C0.4B0.25Si0.21N0.14 glass (2.907 g/cm3) by r2SCAN with HSE06's shift (remark: a learned potential made the glass; this method failed a lab check: refractive index) => refractive index at 633 nm 2.777
Si0.83C0.12N0.05 glass (2.417 g/cm3) by r2SCAN with HSE06's shift (remark: a learned potential made the glass; this method failed a lab check: refractive index) => refractive index at 633 nm 3.896
amorphous C63Si32H5 at 2.841 g/cm³ by r2SCAN with HSE06's shift (remark: a learned potential made the glass; this method failed a lab check: refractive index) => refractive index at 633 nm 2.977
Si0.54C0.46 glass (2.253 g/cm3) by r2SCAN with HSE06's shift (remark: a learned potential made the glass; this method failed a lab check: refractive index) => refractive index at 633 nm 2.916
Zn0.74Si0.14In0.12O1.2 glass by r2SCAN with HSE06's shift (remark: a learned potential made the glass) => refractive index at 633 nm 1.948
B0.39C0.27N0.25Si0.09 glass (2.961 g/cm3) by r2SCAN with HSE06's shift (remark: a learned potential made the glass; this method failed a lab check: refractive index) => refractive index at 633 nm 2.799
amorphous In46Zn26Sn23W5 oxide by r2SCAN with HSE06's shift (remark: a learned potential made the glass) => refractive index at 633 nm 2.087
Ga2O3 glass by r2SCAN with HSE06's shift (remark: a learned potential made the glass) => refractive index at 633 nm 1.896
Si0.54La0.35Mg0.11O1.715 glass by r2SCAN with HSE06's shift (remark: a learned potential made the glass) => refractive index at 633 nm 1.738
B62C8N30 glass (2.645 g/cm3) by r2SCAN with HSE06's shift (remark: a learned potential made the glass; this method failed a lab check: refractive index) => refractive index at 633 nm 2.923
B–C–H glass (37 at.% B, 31 at.% C and 32 at.% H, 2.208 g/cm3) by r2SCAN with HSE06's shift (remark: a learned potential made the glass; this method failed a lab check: refractive index) => refractive index at 633 nm 2.850
C0.56B0.25N0.1Si0.09 glass (3.165 g/cm3) by r2SCAN with HSE06's shift (remark: a learned potential made the glass; this method failed a lab check: refractive index) => refractive index at 633 nm 2.292